Calculated properties

| crystal | space group | theory | result |
|---|---|---|---|
| Ir3Zn2Ga2 | R-3m, #166 | DFT-r2SCAN | PDOS(EF) of iridium 5d orbitals per eV per atom of Ir 0.59; PDOS(EF) of zinc 3d orbitals per eV per atom of Zn 0.021; PDOS(EF) of gallium 4s orbitals per eV per atom of Ga 0.041; PDOS(EF) of gallium 4p orbitals per eV per atom of Ga 0.22 |
| C14H10N2O9Re2 | P-1, #2 | r²SCAN+rVV10 | 2p orbital population per N atom (occupied states) 3.6; centroid of the occupied N 2p PDOS (E_VBM = 0) -5.43 eV; 1s orbital population per H atom (occupied states) 0.7; centroid of the occupied H 1s PDOS (E_VBM = 0) -5.65 eV; 5d orbital population per Re atom (occupied states) 5.9; centroid of the occupied Re 5d PDOS (E_VBM = 0) -2.61 eV |
| K5O2Cl | I4/mcm, #140 | DFT-r2SCAN | cell volume per atom 23.8 Å^3/atom |
| Bi2Ta3Se6 | P6_3/mcm, #193 | r²SCAN+rVV10 | interband imaginary permittivity ε″ at 0.5 eV 7.2; interband imaginary permittivity ε″ at 0.75 eV 6.8; interband imaginary permittivity ε″ at 1 eV 12; interband imaginary permittivity ε″ at 1.25 eV 10; interband imaginary permittivity ε″ at 1.5 eV 13; interband imaginary permittivity ε″ at 2 eV 9.8 |
| LaScAu | P4/nmm, #129 | DFT-r2SCAN | R at λ = 450 nm 48 %; R at λ = 550 nm 60 %; R at λ = 633 nm 57 %; R at λ = 650 nm 57 % |
| Co4SbAs3 | Pm, #6 | DFT-r2SCAN | ωp 4.06 eV; rms band velocity at the Fermi level 4.34 ×10⁵ m/s; bulk resistivity × electron mean free path 13.4 ×10⁻¹⁶ Ω m²; ωp,min 3.03 eV; maximum Drude plasma frequency 5.25 eV; electrical resistivity times electron mean free path (ρ·λ) for transport along the best axis 7.93 ×10⁻¹⁶ Ω m² |
| Na4PoS | I4_1/amd, #141 | r²SCAN+rVV10 | electron effective mass mn* (density of states) 0.23 m0; Nc at 300 K 2.7e+18 per cm³; energy difference between the first and second conduction bands 1.08 eV; hole eff. mass 5.5 m0; mh* (DOS) 10 m0; Nv at 300 K 8e+20 per cm³ |
| Sc4BiPTe2 | P2/m | DFT-r2SCAN | real permittivity ε′ at 633 nm 5.7; imaginary part of the relative permittivity at 633 nm 10 |
| NaBaIrF6 | P312, #149 | r²SCAN + spin-orbit coupling | r2SCAN Eg w/ SOC 2.71 eV |
| Fe5Ti3O12 | P1, #1 | r²SCAN+U | electron effective mass m* 16.00 m0 |
| Ba3InGaGe2 | Imm2 | DFT-r2SCAN | main component Vzz of the EFG tensor at In -4.72 ×10²¹ V/m²; ηQ(In) 0.52; abs(CQ) for In 88.2 MHz; highest In NQR frequency 14.4 MHz; main component Vzz of the EFG tensor at Ga -1.23 ×10²¹ V/m²; ηQ(Ga) 0.33 |
| AgRhO3 | R-3 | DFT-r2SCAN | dNN(Rh–O) 1.97 Å; dNN(Ag–O) 2.22 Å |